DFT results

Ca2H3PO6 in P-62m (uniaxially strained by +2.4% along [0001]) was studied in PBEsol, where its mean atomic volume equals 10 Å³ per atom.

Within PBEsol, Zr2AgC in P6_3/mmc (biaxially strained by +0.5% in the (0001) plane) is found to have a unit cell dimension a of 3.275 Å, a cell length c of 14.57 Å, a calculated density of 7.416 g/cm^3, an average nearest-neighbour interatomic distance of 2.467 Å, a distance from carbon to the closest atom in its first coordination shell of 2.278 Å and a longest C bond length in the first coordination shell of 2.278 Å.